Computed values

Compound  Symmetry  Case  Functional  Remark  Result
C8H8OS2  P-1  +1% biaxial strain in the (001) plane  LDA  -  me* 5.01 m_e
LaAgAuGa2  P4/nmm  -  r²SCAN  -  density 9.206 g/cm³; average nearest-neighbour interatomic distance 2.742 angstrom; average Ag-site bond length (5 nearest neighbors) 2.603 angstrom
ordered InAs0.4Sb0.6  Imm2  -  AM05  doubtful: it includes the strain energy of another functional's geometry  ΔHf -0.13 eV atom⁻¹
V2Mn2C3  C2/m  -  PBEsol  -  average volume per atom 9.5 Å³ per atom